DFT results

At the HSE06 level, extra H atom at an interstitial site near the amorphous HfO₂/amorphous In₃GaZn₂O₈ interface (0.2 Å from interface 1 in a-HfO₂, bonded to 1 O for q = +1 and to 1 In + 1 Zn for q = -1) (remark: one site in one model; one charge is only metastable; this method missed its lab check) shows a +1/-1 trap level above the valence band edge of amorphous In₃GaZn₂O₈ of 2.90 eV, a trap depth below the conduction band of amorphous In₃GaZn₂O₈, +1/-1 transition of -0.64 eV, a +1/-1 trap level above the valence band edge of amorphous HfO₂ of 3.32 eV and a trap depth below the conduction band of amorphous HfO₂, +1/-1 transition of 2.23 eV.